Simulation summary

compound  symmetry  theory  remark  enthalpy of mixing ΔH$_{mix}$ from the Pm$\bar{3}$n end members V$_{3}$Sn and V$_{3}$Ge [meV/atom]
cubic ordered V$_{3}$Sn$_{0.5}$Ge$_{0.5}$  Pm$\bar{3}$  DFT (LDA)  doubtful: it includes the strain energy of another functional's geometry  13.93